According to TASK on r²SCAN+rVV10 geometries, a ferroelectric Pca2_1 Hf$_{0.5}$Zr$_{0.5}$O$_2$(001) film sandwiched between W(110) electrodes under short-circuit conditions (8 cation planes thick, ordered alloy, bcc W strained to fit the film, abrupt single-domain model, polarization counted from cubic fluorite, with Pt in place of the metal of the electrode's first plane at its top interface, polarized toward the top interface) (remark: not checked against measurements; an electrode reconstructed) has a shift of the top interface's electron barrier from the unmodified interface's of 1.19 eV.

At the TASK on r²SCAN+rVV10 geometries level, a shorted capacitor of wurtzite Al0.67Sc0.33N (0001) between Ti-ended TiN(111) electrodes (8 cation planes thick, ordered alloy with zigzag chains of the rarer cation, rock-salt TiN strained to fit the film, abrupt single-domain model, with Pt in place of the metal of the electrode's first plane at its top interface, polarized away from the top interface) (remark: not checked against measurements; the electrode is strained by up to 5.6%; an electrode reconstructed) shows a shift of the top interface's electron barrier from the unmodified interface's of 1.13 eV.

According to r²SCAN+rVV10, a ferroelectric Pca2_1 Hf$_{0.5}$Zr$_{0.5}$O$_2$(001) film sandwiched between Mo(110) electrodes under short-circuit conditions (8 cation planes thick, ordered alloy, bcc Mo strained to fit the film, abrupt single-domain model, polarization counted from cubic fluorite, with Ta in place of the metal of the electrode's first plane at its top interface, polarized toward the top interface) (remark: not checked against measurements) has a shift of the top interface's electron barrier from the unmodified interface's of -0.29 eV.

At the LDA on r²SCAN+rVV10 geometries level, the short-circuited TiN(111)/Pca2_1-Hf$_{0.5}$Zr$_{0.5}$O$_2$(001)/TiN(111) heterostructure with each electrode terminated by its Ti plane (8 cation planes thick, ordered alloy, rock-salt TiN strained to fit the film, abrupt single-domain model, polarization counted from cubic fluorite, with Ru in place of the metal of the electrode's first plane at its top interface, polarized toward the top interface) (remark: not checked against measurements; the reference film became distorted at an interface) shows a shift of the top interface's electron barrier from the unmodified interface's of 2.03 eV.